{"formula": "W₇Ag(100) slab", "sg": "Cmmm, no. 65", "case": "slab thickness = 4.7 Å", "xc": "HSE06", "near-Fermi-level density of states (DOS, window half-width ≈ 0.2 eV) [states/eV per atom]": 0.497}
{"formula": "Ir3Ni", "sg": "Pmmm", "case": "(110) surface, 8.7 Å film", "xc": "HSEsol", "near-Fermi-level density of states (DOS, window half-width ≈ 0.2 eV) [states/eV per atom]": 0.750}
{"formula": "Sm₂BiO₂(101) slab", "sg": "I4/mmm, no. 139", "case": "slab thickness = 11.3 Å", "xc": "PBEsol", "remark": "doubtful", "near-Fermi-level density of states (DOS, window half-width ≈ 0.2 eV) [states/eV per atom]": 3.227}
{"formula": "V₉Mo₂(110) slab", "sg": "C2/m, no. 12", "case": "slab thickness = 7.9 Å", "xc": "HSE06", "near-Fermi-level density of states (DOS, window half-width ≈ 0.2 eV) [states/eV per atom]": 0.787}
{"formula": "Hf₃NbCN₂", "sg": "Imm2, no. 44", "xc": "WC", "near-Fermi-level density of states (DOS, window half-width ≈ 0.2 eV) [states/eV per atom]": 0.438}
{"formula": "MoNiB₂(010) slab", "sg": "P2₁/m, no. 11", "case": "slab thickness = 6.0 Å", "xc": "PBEsol", "near-Fermi-level density of states (DOS, window half-width ≈ 0.2 eV) [states/eV per atom]": 0.492}
{"formula": "Y₃GeTe₂(101̄0) slab", "sg": "P3̄m1, no. 164", "case": "slab thickness = 11.0 Å", "xc": "r2SCAN", "near-Fermi-level density of states (DOS, window half-width ≈ 0.2 eV) [states/eV per atom]": 0.426}
{"formula": "NiAu2Zn", "case": "(110) film, about 8 Å thick, with Pd for the outermost Au", "xc": "HSE06", "remark": "doubtful", "near-Fermi-level density of states (DOS, window half-width ≈ 0.2 eV) [states/eV per atom]": 0.269}